We ran optB86b-vdW on Pd2HfIn (Fm-3m) and found that its net moment is 0.00 μB per atom.
When Al2FeO4 spinel is calculated with optB86b-vdW (remark: in its own antiferromagnetic order), the net moment is 0.00 μB per atom.
When δ-TiH2 is calculated with PBE0, the net moment is 0.10 μB per atom.
When rock-salt NbC (Fm-3m) is calculated with RPBE, the net moment is 0.00 μB per atom.
When CdCl2-type NiCl2 is calculated with PBE (remark: in its own antiferromagnetic order), the net moment is 0.00 μB per atom.
We ran rev-vdW-DF2 on Heusler Mn2VGa (Fm-3m) and found that its net moment is 0.49 μB per atom. In experiments on it, the saturation moment per atom is 0.47 μB (L21, at 4.2 or 5 K).
When MnKCs2F6 (Fm-3m, No. 225) is calculated with r2SCAN, the net moment is 0.40 μB per atom.
When C14 Mn2Sc (P6_3/mmc, No. 194) is calculated with PBE+D3 (remark: in its own antiferromagnetic order), the net moment is 0.00 μB per atom.
When berthierite (FeSb2S4) (Pnma, No. 62) is calculated with HSEsol (remark: in its own antiferromagnetic order), the net moment is 0.00 μB per atom.
We ran BEEF-vdW on half-Heusler SnCoTi and found that its net moment is 0.30 μB per atom. When it is measured, the saturation moment per atom is 0.119 μB (C1_b half-Heusler).
When cubic spinel Cr2CdO4 is calculated with revPBE (remark: in its own antiferromagnetic order), the net moment is 0.00 μB per atom.
When VYbO4 (I4_1/amd, No. 141) is calculated with rVV10, the net moment is 0.17 μB per atom.
We ran BLYP on FeGe2 (I4/mcm, No. 140) (remark: in its own antiferromagnetic order) and found that its net moment is 0.00 μB per atom.
We ran rev-vdW-DF2 on In2Eu3P4 (Pnnm, No. 58) and found that its net moment is 2.32 μB per atom.
When MnP-type CrAs is calculated with PBE0 (remark: in its own antiferromagnetic order), the net moment is 0.00 μB per atom. Experimentally, CrAs (zincblende, F-43m) has a saturation moment per atom of 1.5 μB (film, 300 K, epitaxial on GaAs(001), field in plane, SQUID magnetometry).
When CoPS3 (C2/m, No. 12) is calculated with PBE+U (remark: in its own antiferromagnetic order), the net moment is 0.00 μB per atom.